HSE predicts that Ni2KF6 (No. 119) has a ρ_calc of 3.78 g/cm^3 and a decomposition energy (negative if stable) of 72 meV per atom.